At the GFN1-xTB (tight binding) level, SnSi3 in R3m (+4.5% biaxial strain in the (0001) plane, other dimensions held) shows a total energy per atom referenced to zero strain of 42.43 meV atom⁻¹ and a mean in-plane stress σ_∥ (positive = tensile) of 5.406 GPa. At the DFT-PBE level, wurtzite ZnSe in P63mc (-0.75% biaxial strain in the (0001) plane) shows a total energy per atom referenced to zero strain of 0.855 meV atom⁻¹ and a mean in-plane stress σ_∥ (positive = tensile) of -0.720 GPa. According to PET-OMat-S (machine-learned potential), TiVSi₄ (titanium vanadium silicide) in #38 (-1.2% equibiaxial strain in (010)) has a total energy per atom referenced to zero strain of 2.798 meV atom⁻¹ and a mean in-plane stress σ_∥ (positive = tensile) of -2.756 GPa. At the CHGNet 0.3.0 (machine-learned potential) level, ordered In₀.₄Ga₀.₆P₀.₄As₀.₆ in #44 ([001] axis strained uniaxially by -3%) shows a total energy per atom referenced to zero strain of 1.463 meV atom⁻¹ and a stress along the uniaxial loading direction (positive for tension) of -0.607 GPa.